DFT results

Calculations on trigonal In3PAs2 (P3m1) (uniaxial strain ε = -2% along [0001]) with PBE yield a frequency of the lowest Γ-point optical mode (negative values denote imaginary frequencies) of 35.85 1/cm.
Calculations on tetragonal ZnHgTe2 (P-4m2) ((110) in-plane biaxial strain of +3%, no out-of-plane cell relaxation) with PET-OMat-S (machine-learned potential) yield a frequency of the lowest Γ-point optical mode (negative values denote imaginary frequencies) of 33.12 1/cm.
Calculations on tetragonal ZrCoP2 (P4/nmm) (uniaxial strain ε = +1% along [001]) with PBE yield a frequency of the lowest Γ-point optical mode (negative values denote imaginary frequencies) of 95.92 1/cm.
With PBEsol, we obtain for tetragonal Ga2InB2As5 (I-4m2) a frequency of the lowest Γ-point optical mode (negative values denote imaginary frequencies) of 46.68 1/cm.
Calculations on Hg2SeTe (P3m1) (on the lattice of Cd2SeTe) with PBE yield a frequency of the lowest Γ-point optical mode (negative values denote imaginary frequencies) of 15.90 1/cm.
Calculations on θ-Ga2Cu (P4/mmm) (biaxially strained by +4.5% in the (001) plane) with PBE+D3(BJ) yield a frequency of the lowest Γ-point optical mode (negative values denote imaginary frequencies) of 68.55 1/cm.
With MACE-MPA-0 (machine-learned potential), we obtain for SnSiO3 (Pm-3m) a frequency of the lowest Γ-point optical mode (negative values denote imaginary frequencies) of -82.52 1/cm.
With SevenNet-0 (machine-learned potential), we obtain for cubic CoMoSi (F-43m) a frequency of the lowest Γ-point optical mode (negative values denote imaginary frequencies) of 140.3 1/cm.
With PBE, we obtain for C15 Au2Na (biaxially strained by -0.5% in the (001) plane) a frequency of the lowest Γ-point optical mode (negative values denote imaginary frequencies) of 54.87 1/cm.
Calculations on Al4PAs3 (Pm) with PET-OMAD-S (machine-learned potential) yield a frequency of the lowest Γ-point optical mode (negative values denote imaginary frequencies) of 63.79 1/cm.
With PBE+D3(BJ), we obtain for trigonal Te (biaxially strained by -1.5% in the (11-20) plane) a frequency of the lowest Γ-point optical mode (negative values denote imaginary frequencies) of 79.20 1/cm.
Calculations on orthorhombic TiSnPb2O6 (Pmm2) with MACE-MPA-0 (machine-learned potential) yield a frequency of the lowest Γ-point optical mode (negative values denote imaginary frequencies) of 42.05 1/cm.
With PBE+D3(BJ), we obtain for trigonal W2SSe3 (P3m1) (biaxially strained by +1.5% in the (0001) plane) a frequency of the lowest Γ-point optical mode (negative values denote imaginary frequencies) of 25.89 1/cm.
Calculations on rock-salt SnTe (biaxially strained by -3% in the (001) plane) with r2SCAN yield a frequency of the lowest Γ-point optical mode (negative values denote imaginary frequencies) of -29.65 1/cm.
Experimentally, unstrained CdCl2 (R-3m) has a refractive index of 1.85 (at 589 nm, middle principal value). With r²SCAN+D3(BJ)-ATM, we obtain for CdCl2 (R-3m) (+2% biaxial strain in the (0001) plane, other dimensions held) a frequency of the lowest Γ-point optical mode (negative values denote imaginary frequencies) of 130.9 1/cm, an average ε∞ of 3.172, a long-wavelength refractive index n∞ averaged over polarisation directions of 1.781 and a double refraction (ne − no) of -0.174.
In experiments on unstrained AlN (P63mc), the electronic permittivity is 4.6 and the refractive index is 2.2. With r²SCAN+D3(BJ), we obtain for wurtzite AlN (P63mc) (biaxially strained by +0.75% in the (0001) plane) a frequency of the lowest Γ-point optical mode (negative values denote imaginary frequencies) of 252.2 1/cm, an average ε∞ of 4.202, a long-wavelength refractive index n∞ averaged over polarisation directions of 2.050 and a double refraction (ne − no) of 0.044.